Calculated properties

LiCuTe (space group #166) was studied in r2SCAN+D4, where its atomic volume equals 20 A^3/atom. Within r²SCAN, the (221) surface of ZnHf2Zr3Ta2O16 (space group P21) is found to have a surface energy per unit area of 1.2 J m-2. YB (space group #166) was studied in r2SCAN+D4, where its shear modulus equals 32 GPa and its Young's modulus of elasticity equals 84 GPa. Within r2SCAN+rVV10, ordered Sn0.5Ge0.5S (space group #11) is found to have a shear modulus of 23 GPa and a Young's modulus of elasticity of 55 GPa. CaLa3Si8 (space group #191) was studied in GGA-PBEsol, where its bulk modulus B equals 78 GPa. The (112) face of Be2PoTe (space group #122) was studied in r²SCAN, where its surface energy per unit area equals 0.5 J m-2. Within r²SCAN, CaNbN2 (space group #166) is found to have a net transport spin polarization along the majority-spin direction of 0.00 %, a minimum plasma energy ħω_p over all directions of 3.66 eV, a maximum plasma frequency over all directions of 5.53 eV, a bulk resistivity times mean free path, ρ0λ of 11.2 10⁻¹⁶ Ω m², a best-axis ρλ product of 9.2 10⁻¹⁶ Ω m² and a (ρλ)_max (worst axis) of 20.1 10⁻¹⁶ Ω m². Within GGA-PBEsol, Y4InS3 (space group Pm-3m) is found to have an electron-phonon resistivity at 300 K of 25 uOhm cm. The (001) surface of AgCu2VSe4 (space group P-42m) was studied in r²SCAN, where its surface energy per unit area equals 0.4 J m-2. Ti2Co3Sn2 (space group #160) (double counting: fixed, bands: r2scan, kelvin: 600) was studied in r2SCAN+DMFT at 600 K with a fixed double counting, paramagnetic, with an assumed rate for phonons, where its dc resistivity ρ at T = 600 K (DMFT) equals 431 uOhm cm. La6O8(O2) (space group #162) was studied in r2SCAN, of the electrons alone, at long wavelengths, where its linear birefringence equals 0.002 and its index of refraction (n) equals 2.081. Within r²SCAN, Cu3Au3Nb2Te8 (space group #160) is found to have a ρ of 7.20 g cm⁻³, an E_compound − E_competing phases of 1 meV atom⁻¹ and an E_coh of 3.64 eV per atom.